Simulation summary

rev-vdW-DF2//r2SCAN+rVV10 gives O adsorbed on clean Pt(111), coverage 3.7 nm⁻² (periodic surface cell, 0.80 nm² in area) (remark: r2SCAN+rVV10 missed its lab check on level shifts; r2SCAN+rVV10's magnetism here may be an artefact) an E_vac − E_F of 6.04 eV and a work function shift with respect to the unmodified surface of 0.11 eV.
r²SCAN predicts that InP (F-43m) (strained along the (100) plane normal, no lateral cell relaxation) has a small-strain longitudinal modulus of 98.0 GPa.
scalar-relativistic r2SCAN gives an isolated pair of neutral Ne atoms (lowest electronic state found, spin-unrestricted) a twice the total spin projection (2S_z) at 2.6 Å of 0.00.
a collision-limit estimate on r2SCAN-D4//PBE0-D3(BJ) gives the gas-phase reaction As(SMe)3 → As(SMe)2 + SMe (remark: not checked against measurements) a log₁₀ of the upper-bound high-pressure-limit rate coefficient in s⁻¹ at 200 °C of -6.1, a log₁₀ of the upper-bound high-pressure-limit rate coefficient in s⁻¹ at 300 °C of -1.7 and a log₁₀ of the upper-bound high-pressure-limit rate coefficient in s⁻¹ at 400 °C of 1.4.
HSE06 on r2SCAN geometries gives an In atom (bonded to 6 O; 2.56 Å from the defect) at an O vacancy holding two H (charge +2; as one H on metal and a hydroxyl; the missing O was bonded to 1 In and 3 Zn; nearest metals Zn at 2.0 Å, Zn at 2.3 Å, Zn at 2.4 Å, In at 2.4 Å and Zn at 3.2 Å) in In-Zn-O in the amorphous phase (In:Zn at. ratio 1:3) (remark: such values missed their lab check, which had only other elements; a learned potential made the glass) a C_Q (e²qQ/h) of ¹¹⁵In of -243 MHz.
DFT-LDA gives wurtzite AlN with 4.17% of the anions replaced by P (Al₄₈P₂N₄₆ supercell, zero stress) a static dielectric tensor component ε_11 = ε_22 at constant strain (3 ∥ c) of 8.45 and a c-axis static dielectric constant, strain-clamped of 10.37.
r2SCAN+rVV10 predicts that a free-standing wurtzite (P6_3mc) AlN(0001) slab with 6 cation layers (NH₂⁻/H⁺ adsorbed on the positive/negative polar surface, 4 of each per 2×2 supercell of area 33 Å²) (remark: not checked against measurements) has a polar displacement ratio u_mid/u_bulk (mid-film component along u_bulk) of 112 %, a magnitude of the in-plane relative cation–anion displacement in the middle of the slab of 0.000 angstrom and a surface-normal component of the polar displacement at mid-thickness (cations vs. anions, toward the positive face) of 0.657 angstrom.
r2SCAN+rVV10 gives octafluorocyclobutane adsorbed on amorphous HfO2 with 6.7 OH per nm² (coverage 0.84 per nm², intact) (remark: one small patch, and a learned potential made the glass) an E_def(surface) of 0.01 eV, an adsorbate preparation energy of 0.01 eV, an interaction energy of the deformed adsorbate and surface of -0.69 eV and a nonlocal dispersion component of E_ads of -0.47 eV.
TASK on r2SCAN geometries predicts that the F-43m SiGe host with aluminum incorporated at 3.7% of the germanium lattice positions (8.7×10²⁰ cm⁻³) (atomically ordered alloy, neutral dopants on a regular lattice, r2SCAN cell of the dopant-free crystal, SOC off) (remark: not checked against measurements) has a VBM shift upon doping, with host-core alignment of 0.135 eV, a band-unfolding weight of the VBM state of 95 %, an Al-projected weight of the valence-band edge of 2.8 %, a host-core-aligned shift of the conduction band minimum (CBM) with doping of 0.063 eV, a conduction-band-edge spectral weight after doping of 99 % and a fraction of the conduction band edge state on aluminum of 1.0 %.
LAK on r2SCAN geometries gives an O vacancy (charge +1; the missing O was bonded to 2 In and 2 Zn; nearest metals In at 1.9 Å, Zn at 2.2 Å, In at 2.3 Å, Zn at 2.6 Å and In at 3.4 Å) in amorphous In-Ga-Zn-O (In:Ga:Zn = 4:2:3) (remark: not checked against measurements; a learned potential made the glass; this form is never the stable one in HSE06) an overall ESR hyperfine broadening from In, Ga and H nuclei (standard deviation σ) of 279.3 mT, a second-moment width √M_2 of the full In, Ga and H ESR hyperfine envelope omitting the nucleus with the largest share of M_2 of 109.5 mT and a normalized participation ratio of the spin density (~170-atom cell) of 0.054.
r²SCAN predicts that an O atom (bonded to 2 Ga and 2 Zn; 2.51 Å from the defect) at interstitial H (charge -1; as H on metal; nearest metals Zn at 1.7 Å, Ga at 1.8 Å, Zn at 2.2 Å, Ga at 2.9 Å and Ga at 3.1 Å) in amorphous InGaZnO4 of low density (5.53 g/cm³) (remark: such values missed their lab check; a learned potential made the glass; usually not the lowest form at this charge) has a C_Q(¹⁷O) of 4.30 MHz and an asymmetry parameter of the nuclear quadrupole interaction of 0.57.
r2SCAN+rVV10 predicts that a 5-atom Au cluster on monolayer MoS2 (unreacted with the surface) (remark: this method missed its lab check; the program warned about an electronic state; the flat form isn't level) has an energy of the heaped or upright form less the flat-lying form of -0.29 eV.